DFT results

Within DFT-r2SCAN, RuCo2Ni3Cu2 in C2/m is found to have an electronic density of states near the Fermi level (within about 0.4 eV) of 0.822 states/eV per atom, a degree of spin polarisation around EF of -47.08 %, a largest atomic spin magnetic moment of 2.056 μB and a ΔH_mix relative to RuNi₅Cu₂ (Immm) and RuCo₅Cu₂ (Immm) of 3.641 meV atom⁻¹.
Within DFT-r2SCAN, the (101) surface of Ta3WRu2 in P4/mmm (12.0 Å film) is found to have a surface energy σ of 3.3 J/m^2.
Bi substituting for Se (site 2 of 2) in CdZnSeTe in I212121 (1 in 8) was studied in PET-OMat-S (machine-learned potential), where its substitution energy equals 2.1 eV.
Titanium-site tin in Si₂Ti in P3₂12 (1 in every 9 substituted) was studied in HSE03, where its electronic density of states near the Fermi level (within about 0.4 eV) equals 0.310 states/eV per atom.
the O₆SnTi₂(10-10) surface in P-31m (13.0 Å slab) was studied in DFT-r2SCAN, where its ionization potential (IP) equals 6.8 eV.
A neutral titanium-site vacancy (site 2 of 3) in AlC₄TaTi₆ in P-6m2 (cell size N_atoms = 48) was studied in DFT-PBEsol, where its electronic density of states near the Fermi level (within about 0.4 eV) equals 0.449 states/eV per atom.
Within rVV10, a neutral sulfur-site vacancy (next to 3 Mo) in MoS₂Te₂Zr in P3m1 (cell size N_atoms = 24) is found to have an electronic density of states near the Fermi level (within about 0.4 eV) of 0.625 states/eV per atom.
Sulfur-site arsenic (site 3 of 4) in MoS₈VW₂ in Imm2 (1 in every 16 substituted) was studied in r2SCAN+D3(BJ), where its cell length a equals 3.182 Å, its lattice parameter b equals 24.16 Å, its c-axis lattice parameter equals 5.520 Å, its average of the 3 shortest interatomic distances from the doping site equals 2.532 Å and its relative change in volume per atom equals 0.166 %.
Within PET-MAD-S 1.6 (machine-learned potential), Cd substituting for In (next to 4 Ga and 8 In) in In6GaBi in P4/mmm (1 in 24) is found to have a substitution energy of 0.0 eV.
A neutral tantalum-site vacancy in N₅TaTi₂W₂ in P3m1 (cell size N_atoms = 40) was studied in DFT-PBEsol, where its electronic density of states near the Fermi level (within about 0.4 eV) equals 0.429 states/eV per atom.
The (100) surface of CrRh in Cmmm (8.6 Å film) was studied in DFT-r2SCAN (remark: doubtful), where its ⟨dNN⟩ equals 2.333 Å, its geometric slab thickness excluding atomic radii equals 7.795 Å and its smallest interatomic separation equals 2.079 Å.
A neutral nitrogen interstitial defect in GaMg₃Pd₁₂ in P4/mmm (cell size N_atoms = 32) was studied in r2SCAN+rVV10, where its electronic density of states near the Fermi level (within about 0.4 eV) equals 0.696 states/eV per atom.
Within r2SCAN+SOC, Hf₁₁In₁₆Y in Cmmm is found to have an electronic density of states near the Fermi level (within about 0.4 eV) of 0.605 states/eV per atom.
ClCoSe in C2/m was studied in r2SCANh, where its calculated band gap equals 2.0 eV.
The (100) surface of LaIr2GeSi in I4mm (4.1 Å film) was studied in HISS, where its calculated band gap equals 0.0 eV.
Within DFT-HSE06, GePd₂Pt₂Si in Imma is found to have a calculated band gap of 0.0 eV.